Calculated properties

crystal & symmetry & case & theory & remark & result & measured \\
\hline
triclinic Al$_{2}$Ga$_{2}$Ca$_{2}$Se$_{3}$S$_{5}$ & P1 & - & r²SCAN & - & average electronic part of the relative permittivity 4.923; long-wavelength index of refraction (isotropic average) 2.219 & - \\
tetragonal YLaO$_{2}$F$_{2}$ & P4mm & - & r²SCAN & - & average electronic part of the relative permittivity 3.311; long-wavelength index of refraction (isotropic average) 1.820; optical anisotropy Δn (n$_{e}$ − n$_{o}$) -0.114 & - \\
monoclinic ZnAg$_{2}$GeS$_{4}$ & Pc & fixed Ag$_{2}$ZnSiS$_{4}$ cell & PBEsol & doubtful & average electronic part of the relative permittivity 7.701; long-wavelength index of refraction (isotropic average) 2.775 & - \\
Mg6SSe2Te3 & Pm & -2.4% biaxial strain in the (100) plane & r2SCAN+D3(BJ)-ATM & - & average electronic part of the relative permittivity 4.654; long-wavelength index of refraction (isotropic average) 2.157 & - \\
tetragonal perovskite potassium niobium oxide & - & - & HLE16 & - & average electronic part of the relative permittivity 5.497; long-wavelength index of refraction (isotropic average) 2.345; optical anisotropy Δn (n$_{e}$ − n$_{o}$) -0.362 & KNbO3 (Amm2): electronic permittivity 4.69, refractive index 2.3, size of the birefringence 0.1478 (single crystal) \\
triclinic SrB$_{2}$SiS$_{6}$ & P1 & fixed BaB$_{2}$SiS$_{6}$ cell & r2SCAN+D4 & - & average electronic part of the relative permittivity 5.303; long-wavelength index of refraction (isotropic average) 2.303 & - \\
Rb2AgIrCl6 & I4/m & - & PBEsol & doubtful & average electronic part of the relative permittivity 5.089; long-wavelength index of refraction (isotropic average) 2.256 & - \\
cubic PdYLiSi & F-43m & - & PBEsol & doubtful & average electronic part of the relative permittivity 20.00; lattice thermal conductivity (κ$_{xx}$ + κ$_{yy}$ + κ$_{zz}$)/3 at room temperature 3.300 W/(m K); average lattice thermal conductivity of the isotopically pure crystal at room temperature 3.357 W/(m K); long-wavelength index of refraction (isotropic average) 4.472 & - \\
trigonal LiCsGeF$_{6}$ & P312 & fixed RbLiGeF$_{6}$ cell & AK13 & - & average electronic part of the relative permittivity 1.891; long-wavelength index of refraction (isotropic average) 1.375; optical anisotropy Δn (n$_{e}$ − n$_{o}$) 0.012 & - \\
cubic InIrNbLi & F-43m & - & PBEsol & doubtful & average electronic part of the relative permittivity 25.20; long-wavelength index of refraction (isotropic average) 5.020 & - \\
hexagonal InCaAsO & P6$_{3}$mc & - & r²SCAN & doubtful: two programs disagree under PBEsol & average electronic part of the relative permittivity 7.035; long-wavelength index of refraction (isotropic average) 2.652 & - \\
orthorhombic ZnInScSe$_{3}$ & Cmcm & - & PBEsol & doubtful & average electronic part of the relative permittivity 11.21; long-wavelength index of refraction (isotropic average) 3.348 & - \\
InGaAlBP4 & I-4 & - & r²SCAN & - & average electronic part of the relative permittivity 9.495; long-wavelength index of refraction (isotropic average) 3.081 & - \\
ε-Bi2O3 & Pccn & +1.5% biaxial strain in the (100) plane & r2SCAN+D3(BJ) & - & average electronic part of the relative permittivity 5.096; long-wavelength index of refraction (isotropic average) 2.257 & unstrained Bi2O3 (P21/c): refractive index 2.45 (at 589 nm) \\
orthorhombic zinc metavanadate & Amm2 & - & EV93 & - & average electronic part of the relative permittivity 3.942; long-wavelength index of refraction (isotropic average) 1.985 & - \\
rhombohedral PbTlTeBr & R3m & fixed TlPbTeCl cell & PBEsol & doubtful & average electronic part of the relative permittivity 11.22; long-wavelength index of refraction (isotropic average) 3.350 & - \\
orthorhombic Mg$_{4}$HgSe$_{4}$Te & Imm2 & - & PBEsol & doubtful & average electronic part of the relative permittivity 6.045; long-wavelength index of refraction (isotropic average) 2.459 & - \\
monoclinic Al$_{2}$Ga$_{2}$PAs$_{3}$ & Cm & - & PBEsol & doubtful & average electronic part of the relative permittivity 10.83; long-wavelength index of refraction (isotropic average) 3.291 & - \\
tetragonal Pt$_{4}$Ti$_{2}$HfAs$_{4}$ & I-42m & - & PBEsol & doubtful & average electronic part of the relative permittivity 20.77; lattice thermal conductivity (κ$_{xx}$ + κ$_{yy}$ + κ$_{zz}$)/3 at room temperature 8.842 W/(m K); 300 K lattice thermal conductivity (LTC) transverse to the c axis 9.051 W/(m K); κ$_{L}$,c(300 K) 8.424 W/(m K); average lattice thermal conductivity of the isotopically pure crystal at room temperature 8.891 W/(m K); long-wavelength index of refraction (isotropic average) 4.557 & - \\
Sr6ZrO8 & Fm-3m & - & LDA & - & average electronic part of the relative permittivity 3.696; long-wavelength index of refraction (isotropic average) 1.922; optical anisotropy Δn (n$_{e}$ − n$_{o}$) 0.000 & - \\
monoclinic NaK$_{3}$SiCN$_{4}$ & Cm & - & r²SCAN & - & average electronic part of the relative permittivity 2.937; long-wavelength index of refraction (isotropic average) 1.714 & - \\
tetragonal Zr$_{2}$HfSiO$_{8}$ & I-42m & - & r2SCAN+D3(BJ)-ATM & - & average electronic part of the relative permittivity 4.526; long-wavelength index of refraction (isotropic average) 2.127; optical anisotropy Δn (n$_{e}$ − n$_{o}$) -0.076 & - \\
Ta2O5 & Cmmm & +1.6% biaxial strain in the (010) plane & PBEsol & - & average electronic part of the relative permittivity 5.535; long-wavelength index of refraction (isotropic average) 2.353 & unstrained Ta2O5 (phase not stated): electronic permittivity 4.84 (from refractive index squared), refractive index 2.28 (at 400 nm) \\
rhombohedral BiZn$_{3}$Sr$_{3}$As$_{2}$H$_{3}$ & R3 & - & PBEsol & doubtful & average electronic part of the relative permittivity 11.77; long-wavelength index of refraction (isotropic average) 3.431 & - \\
orthorhombic ZnCdMgSe$_{3}$ & Imm2 & - & PBEsol & doubtful & average electronic part of the relative permittivity 6.475; lattice thermal conductivity (κ$_{xx}$ + κ$_{yy}$ + κ$_{zz}$)/3 at room temperature 6.161 W/(m K); average lattice thermal conductivity of the isotopically pure crystal at room temperature 6.341 W/(m K); long-wavelength index of refraction (isotropic average) 2.545 & - \\
monoclinic BiAg$_{5}$Ba$_{2}$Se$_{6}$ & C2/m & - & r²SCAN & - & average electronic part of the relative permittivity 8.804; long-wavelength index of refraction (isotropic average) 2.967 & - \\
tetragonal GaAuMg$_{2}$Se$_{4}$ & I-42m & - & PBEsol & doubtful & average electronic part of the relative permittivity 7.915; long-wavelength index of refraction (isotropic average) 2.813 & - \\
monoclinic InTlRbCsO$_{4}$ & P2/m & - & r2SCAN+D4 & - & average electronic part of the relative permittivity 4.415; long-wavelength index of refraction (isotropic average) 2.101 & - \\
Li2MgZnSb2 & P-4m2 & - & PBEsol & doubtful & average electronic part of the relative permittivity 12.05; long-wavelength index of refraction (isotropic average) 3.471 & - \\
triclinic VCsOBrCl$_{3}$ & P1 & - & r2SCAN+D3(BJ) & doubtful & average electronic part of the relative permittivity 3.268; long-wavelength index of refraction (isotropic average) 1.808 & - \\
tetragonal HfCu$_{2}$MgTe$_{4}$ & I-42m & -3% (001) biaxial strain & r2SCAN+D3(BJ) & doubtful & average electronic part of the relative permittivity 9.029; long-wavelength index of refraction (isotropic average) 3.005 & - \\
monoclinic Mg$_{2}$Sr$_{3}$BaP$_{4}$ & Cm & - & r²SCAN & - & average electronic part of the relative permittivity 7.073; long-wavelength index of refraction (isotropic average) 2.659 & - \\